DFT results

V_O in low-density a-InGaZnO$_4$ (5.53 g/cm³) (model 2 (168 atoms/cell)) was studied in r2SCAN (remark: a learned potential made the glass; not checked against measurements; the RPA puts such levels lower in energy), where its trap depth below E$_C$ of the (+2/0) level, with the energetically preferred site taken for each charge equals -0.32 eV.